Compound, Symmetry, System, Theory, Remark, "Shortest Be–O bond length, q = +2 [angstrom]", "Distance of the Be atom from the lattice site, charge +2 [angstrom]", "Shortest Be–O bond length, q = 0 [angstrom]", "Distance of the Be atom from the lattice site, charge 0 [angstrom]"
tetragonal BaTiO3, P4mm, beryllium-for-barium substitution (Be_Ba), hybrid DFT (HSE06), the perfect host is probably unstable at 0 K; this charge state isn't settled, 1.53, 1.49, 1.72, 1.60